PET-OMat-S (machine-learned potential) predicts that Be5Fe [F-43m] (+1.5% uniaxial strain along [001]) has a volume of 8.3 Å³/atom.
HSE06 predicts that HgZnSSe [P63mc] has a mean electron mass of 0.10 m_e.
HSE06 predicts that Ga3BN3P [Cm] (at 9 GPa) (remark: doubtful) has a computed band gap of 0.54 eV.
HISS gives Hf2ZrVN4 [Pmmm] a density of states within about 0.2 eV of the Fermi level of 0.204 states/eV per atom, a spin polarisation near the Fermi level of 5.40 % and a largest spin moment on one atom of 2.244 μB.
PBEsol gives AgCo4 [I4/m] (at the lattice parameters of RhCo4) a net moment of 1.28 μB/atom.
PBEsol predicts that Li2AgCl [Cmcm] has a lowest optical phonon at the zone centre (negative if imaginary) of -26.67 cm⁻¹.
HSE06+D3(BJ) gives C7H7ClO4 [P-1] (at 2 GPa) (remark: doubtful: the cell isn't fully relaxed) a computed band gap of 3.51 eV.
r²SCAN gives RbHg4Bi3 [P4/mmm] a computed band gap of 0.00 eV.
SevenNet-l3i5 (machine-learned potential) gives PdCo4Ag [F-43m] a bulk modulus of 205 GPa.
r²SCAN gives Ru3Pt2Ag [Cm] (-0.5% biaxial strain parallel to (001)) a volume of 14.6 Å³/atom.
optB88-vdW gives Ca2Au2Ga3Al [Cm] (+3.6% axial strain along [100] at fixed cross-section) a computed band gap of 0.00 eV.
r²SCAN gives Ir8Ge [I4/mmm] (+3% biaxial strain parallel to (110)) a strain normal to the (110) plane of -3.591 %.